Crystal & Symmetry & System & Theory & Result \\
\hline
PdNiP & P-62m & on the lattice of FeNiP & HSE06 & theoretical electronic band gap 0.00 eV \\
Ti$_{2}$TaRh & P4/mmm, No. 123 & - & PBEsol & lowest zone-center optical phonon frequency (negative if imaginary) 124.1 cm⁻¹; ρ$_{ab}$ (phonon-limited, 300 K) 27.21 μΩ cm; c-axis ρ$_{e}$-ph at room temperature 54.87 μΩ cm; electron-phonon coupling constant λ 0.675; electronic mean free path ℓ at room temperature 3.135 nm \\